Task: estimate the PBEsol result for ordered NiP0.5As0.5 (C2/m) (at 8 GPa).
Answer: a-axis length 11.34 Å, b-axis length 3.449 Å, c 5.966 Å, calculated density 7.428 g/cm3, mean NN distance 2.268 Å and shortest Ni–X distance (X in the first shell) 2.225 Å

Task: estimate the optB86b-vdW result for VWSe2Te2 (P3m1).
Answer: magnetization M 0.1 Bohr magnetons per atom

Q: What does LDA give for BaWO3 (Pm-3m)?
A: The incompressibility is 228 GPa.

Task: estimate the LDA result for ordered Mg0.5Zn0.5O (P3m1).
Answer: volume 12 Å3/atom

Task: estimate the PET-OMat-S (machine-learned potential) result for Sr2PdO3 (Immm) (+1.2% biaxial strain in the (001) plane).
Answer: strain-induced change in total energy 2.807 meV/atom and mean biaxial stress (tension positive) 2.346 GPa

Q: What does PBE+D3(BJ) give for ordered Mg0.6Zn0.4S (Immm) (remark: doubtful)?
A: The CBM effective mass is 0.33 m₀.

Task: estimate the WC result for Ti2CSn MAX phase (P63/mmc) (+1.6% biaxial strain in the (0001) plane).
Answer: wavenumber of the lowest-lying optical phonon at the Brillouin zone centre (negative if imaginary) 70.26 1/cm

Q: What does PBE+D3(BJ) give for InGa3Se2S2 (P3m1) (+2% uniaxial strain along [11-20])?
A: The hole effective mass m_h* harmonically averaged over directions is 0.267 m₀, the strain-induced change in total energy is 2.240 meV/atom and the stress along the uniaxial loading direction (positive for tension) is 1.522 GPa.